| Formula | Space group | Theory | Formation energy [eV/atom] |
|---|---|---|---|
| LaNiZnAl | R3m | r²SCAN | -0.44 |